First-principles data

With r2SCAN, we obtain for CuPN2 [No. 115] a formation energy of -0.1 eV/atom.
With r2SCAN+rVV10, we obtain for Zn3SiSb2Te2 [P-4m2] a density of 5.43 g/cm³ and a cohesive energy of 2.80 eV/atom.
With r2SCAN+U, we obtain for ZnMnSn2O6 [No. 146] a spin polarisation of a current along its best direction of 0.0 %, a largest altermagnetic splitting of 0.00 eV and a mean altermagnetic splitting of 0.000 eV.
Calculations on Mn3Cl8 [C2/m] with r2SCAN+U yield a volume of 23 Å³/atom.
With r2SCAN+U, we obtain for Na7Fe3O10 [No. 12] a volume of 11 Å³/atom.
With G₀W₀@r2SCAN, we obtain for NiCoMn2O6 [No. 146] (start: r²SCAN) a band gap by G0W0 from r2SCAN of 1.57 eV, a least direct gap within one spin by G0W0 from r2SCAN of 1.59 eV, a splitting of the conduction edge between the spins by G0W0 from r2SCAN of 0.21 eV and a splitting of the valence edge between the spins by G0W0 from r2SCAN of 0.94 eV.
With PBE, we obtain for Sr3Si5 [No. 189] a formation energy of -0.4 eV/atom.
With r2SCAN+rVV10, we obtain for HgSeS2 [No. 113] (remark: the crystal is unstable) an energy given off on taking up O2 of 3.65 eV per molecule.
Calculations on Rb2Tl2Al3F13 [No. 11] with r2SCAN+rVV10 yield a density of 4.85 g/cm³ and a cohesive energy of 4.84 eV/atom.
With r2SCAN, we obtain for LiSn2P2 [No. 166] a density of 4.56 g/cm³, an energy above competing phases of 15 meV/atom, a cohesive energy of 3.24 eV/atom and a states at Fermi level of 0.21 per eV per atom.
With r2SCAN+U, we obtain for Mn2CrF6 [No. 12] a formation energy of -2.8 eV/atom.
With r2SCAN, we obtain for Rb2AuSn [No. 121] a volume of 46 Å³/atom.